Task: estimate the PBE0-D3(BJ)//ωB97X-D3(BJ) result for the gas-phase dissociative electron attachment e⁻ + Hf(OMe)3(SMe) → Hf(OMe)2(SMe) + OCH3⁻ (remark: not checked against measurements).
Answer: thermodynamic energy threshold E_thr at 0 K 3.61 eV

Task: estimate the CCSD(T)//ωB97X-D3(BJ) result for the gas-phase dissociative ionization e⁻ + CoMe2 → CoMe + CH3⁺ + 2 e⁻ (remark: not checked against measurements; spin-contaminated).
Answer: thermodynamic energy threshold E_thr at 0 K 12.05 eV

Q: What does r2SCAN-D4//ωB97X-D3(BJ) give for the gas-phase dissociative ionization e⁻ + GaMe2(SiH3) → GaMe2⁺ + SiH3 + 2 e⁻ (remark: not checked against measurements)?
A: The thermodynamic energy threshold E_thr at 0 K is 8.78 eV.

Task: estimate the ωB97M-V//ωB97X-D3(BJ) result for the gas-phase dissociative electron attachment e⁻ + AsH(NHMe)2 → AsH(NHMe)⁻ + NHMe (remark: not checked against measurements).
Answer: thermodynamic energy threshold E_thr at 0 K 1.73 eV